Simulation summary

| compound | space group | case | functional | remark | result |
|---|---|---|---|---|---|
| titanium silicon carbide | P6_3/mmc | In atom occupying a C lattice site | DFT-r2SCAN | - | partial charge on indium from Bader analysis -0.66 e; μ(In) 0 μB; relaxation volume 20.7 Å3; minimum In-Ti distance 2.41 Å; minimum In-C distance 3.10 Å |
| In-Zn-O in the amorphous phase (In:Zn at. ratio 1:2) | - | Zn atom (bonded to 5 O; to 4 O without the defect; 3.41 Å from the defect) at an O vacancy holding one H (charge +1; as H on metal; the missing O was bonded to 2 In and 2 Zn; nearest metals Zn at 1.9 Å, In at 2.1 Å, In at 2.2 Å, Zn at 2.7 Å and Zn at 3.4 Å) | DFT-r2SCAN | not checked against measurements; a learned potential made the glass; includes a lasting rearrangement of the glass; without the cell's charged background, about 0.2 eV higher per unit of positive charge; with the core hole its sign may differ | initial-state chemical shift of the Zn 1s binding energy from its mean in the defect-free film -0.19 eV; initial-state Zn 1s core-level shift (CLS) from the same atom's binding energy in the pristine structure -0.09 eV |
| monoclinic ZrO2(-111) hydroxylated to 4.5 bridged OH groups/nm² | - | C atom (bonded to O and Co; one of 6 alike) of intact adsorbed dicobalt hexacarbonyl tert-butylacetylene, coverage 0.75 × 10¹⁴ cm⁻² | HSE06 ΔSCF on r2SCAN+rVV10 geometries | its lab check passed, but had no case like this; at best metastable, as a reacted form is lower; less sure, as electrons probably drifted into a level that the hole pulls down | C 1s binding energy (referenced to the vacuum level of the adsorbate-free surface, calibrated to one measured line) 292.95 eV |
| gaseous PdF(acac)⁻ | - | doublet, anion of: (acetylacetonato)fluoropalladium | ωB97X-D3(BJ) | - | Pd–F distance 2.034 Å; shortest center-to-ligand Pd-O distance 2.117 Å; maximum Pd–O distance (central atom to ligand) 2.286 Å; smallest angle between Pd–F and Pd–O bonds at the same Pd atom 107 deg; maximum F-Pd-O angle 167 deg; O–Pd–O angle 86 deg |
| Ga-Zn-O in the amorphous phase (Ga:Zn at. ratio 1:2) | - | O atom (bonded to 3 Ga; 2.95 Å from the defect) at interstitial H (charge -1; as H on metal; nearest metals Zn at 1.6 Å, Zn at 1.8 Å, Ga at 3.2 Å, Ga at 3.4 Å and Zn at 3.5 Å) | DFT-r2SCAN | not checked against measurements; a learned potential made the glass; usually not the lowest form at this charge; includes a lasting rearrangement of the glass; without the cell's charged background, about 0.2 eV higher per unit of positive charge; with the core hole its sign may differ | initial-state chemical shift of the O 1s binding energy from its mean in the defect-free film 0.27 eV; initial-state O 1s core-level shift (CLS) from the same atom's binding energy in the pristine structure -0.14 eV |
| cubic lanthanum oxide | Ia-3 | Al atom occupying a La lattice site, Wyckoff 24d, CN = 6 (O), d_avg = 2.45 Å | DFT-HSE06 | this charge state isn't settled | shortest Al–O bond length, q = +4 1.76 Å; Δr(Al) from the lattice site, q = +4 0.89 Å |
| third transition state in the aqueous cleavage of the Zr-O bond of ZrF3-OSi(OH)3 (a cluster model of a silicate of Zr) by HCl | - | 3 further explicit waters, etchant at 1 mol/L, its parts already together, a path on which the metal first binds the new group; at this point: Zr-O breaks | B3LYP-D4/C-PCM | - | Zr–O distance to the leaving group 2.727 Å; modulus of the imaginary frequency ω_i 77 cm^-1 |
| rutile SnO2 | P42/mnm | vanadium (V, which isn't a vacancy) on Sn's site, net spin 1 μB at charge 0 and 2 μB at charge -1 | DFT-HSE06 | - | mass-weighted atomic displacement between the relaxed 0 and -1 charge states 1.04 amu^½ Å; maximum displacement of any atom between the q = 0 and q = -1 geometries 0.08 Å |
| the aqueous cleavage of the Ti-N bond of TiF3-NHTi(OH)3 (a cluster model of the oxidised surface of a nitride of Ti) by H3PO4 | - | 3 further explicit waters, etchant at 1 mol/L, a path on which the metal first binds the new group | PBE0-D3(BJ)/SMD//B3LYP-D4 | this method missed its lab check; no saddle was found, so a constrained structure stands in for it; includes the metal's uptake of water; the metal may hold too few waters; forms with a further bridge, which can be much lower, were left out | G_rel(TS2) at 25 °C (Ti–N bond rupture, isolated reactants = 0) -55.3 kJ/mol |
| w-aluminum nitride | - | Ta atom occupying an Al lattice site, charge state +1, total spin 1/2, point group approx. Cs | PBEsol on HSE06 geometries | - | total spin population on the Al atoms 0.15 electrons; total spin population on the N atoms 0.25 electrons; total spin population on the Ta atoms 0.60 electrons |
| amorphous In-Zn oxide (In:Zn = 1:3) | - | Zn atom (neighbours O at 1.94, 1.96 and 2.10 Å; H at 1.57 Å; nearest metal Zn at 2.82 Å; 1.57 Å from the defect) at an O vacancy with one H 4.1 Å away (charge -1; as H on metal; the missing O was bonded to 1 In and 3 Zn; the metals nearest to the vacant site are In at 1.4 Å, Zn at 1.8 Å, Zn at 2.1 Å, Zn at 2.7 Å and Zn at 3.3 Å) | HSE06 on r2SCAN geometries | such values missed their lab check; a learned potential made the glass; it may ionize in a larger cell; metals trap two of the electrons, and in HSE06 such forms are almost never as stable as charge +1; the sign means little, as η is near 1 | electric quadrupole interaction constant C_Q(⁶⁷Zn) -27.4 MHz; EFG tensor asymmetry 0.95 |
| layered hexagonal (held flat) AlN with Ca on 8.33% of the cation sites and Zr on 8.33% of the cation sites | - | clamped to the wurtzite phase's (0001) plane at -2% biaxial strain, one quasi-random Al40Ca4Zr4N48 cell | r2SCAN+rVV10 | not checked against measurements | ΔE vs. wurtzite film 507.7 meV per formula unit |
| bare NiAl(110) | - | ordered monolayer of the thiol C8H18S (R-SH → RS* + ½ H2, R = octyl) | optB88-vdW on rev-vdW-DF2 geometries | this kind of calculation missed its lab check | most favorable packing density by energy per molecule (3.46 or 4.33) 3.46 molecules/nm² |
| atomic Cl adsorbed on Si-terminated MnP-type RhSi(011) (axes b < a < c) precovered with 8.8 Cl per nm² | - | in-plane cell area 1.58 nm² | r2SCAN+rVV10//rev-vdW-DF2 | the same calculation in rev-vdW-DF2 missed its lab check on clean surfaces | binding energy to the surface (negative if bound) -2.77 eV; weakening of adsorption relative to the clean surface (positive if weaker) 0.96 eV |
| vacant O site near the junction of GeO2 with the (110) surface of Ge | - | a-GeO2 side, 0.6 Å from interface 1, site with 2 Ge nearest neighbors | DFT-HSE06 | one site in one model; one charge is only metastable; this method missed its lab check; includes rebonding | ΔQ between the relaxed geometries of charge states +2 and 0 21.8 amu^½ Å |
| HZO | Pc | C atom occupying an O lattice site complexed with a La atom occupying a Zr lattice site, polar orthorhombic phase, Hf and Zr in alternate (001) planes, charge 0, spin 1/2, on the O site with 1 Hf and 2 Zr at a mean 2.11 Å, about C1 symmetry, nucleus: C with 1 O at 1.44 Å, 1 Hf at 2.16 Å, 2 Zr at 2.18 to 2.88 Å and 1 La at 2.53 Å, part of the defect and with the most spin | PBEsol on HSE06 geometries | - | ¹³C Fermi contact term a 48.5 MHz; ¹³C anisotropic hyperfine parameter b (A∥ = a + 2b) 55.7 MHz; spin density integrated over the atom's Voronoi cell 0.621 electrons |